{"compound": "reaction Mo(N(CH3)2)3(NH)* → Mo(N(CH3)2)3* + NH* on Mo/N-terminated β-Mo2N(001)", "method": "r²SCAN+rVV10//rev-vdW-DF2", "remark": "the same calculation in rev-vdW-DF2 missed its lab check", "forward barrier Ea,fwd, referenced to the adsorbed reactant [eV]": 1.21}